Calculated properties

We ran r²SCAN ΔSCF on r²SCAN+rVV10 geometries on a surface Pt atom (bonded to H and 9 Pt; level with the adsorbate-free surface's top heavy atom; one of 6 alike) beside reacted B2H6 (split into B2H3 (on Pt) and 3 × H (on Pt)) on adsorbate-free Pt(111) (coverage 0.94 per nm²) (remark: its lab check passed, but had no case like this; other products may be lower) and found that its Pt 4f7/2 BE (vs. EF, one-point calibration to experiment) is 70.92 eV, its EB(Pt 4f7/2) − EB(substrate Pt 4f7/2) is -0.14 eV, its Pt 4f7/2 BE shift from the substrate line (initial-state part only) is -0.35 eV and its relaxation contribution to the Pt 4f7/2 chemical shift with respect to the substrate peak is 0.21 eV.